Computed values

HSE06 + spin-orbit coupling predicts that electron carriers in AsIrP (space group P21/c, #14) has a highest power factor over relaxation time (300 K) of 5.7 ×10¹⁰ W/(m K² s), a highest power factor over relaxation time (600 K) of 23 ×10¹⁰ W/(m K² s) and a highest power factor over relaxation time (900 K) of 43 ×10¹⁰ W/(m K² s).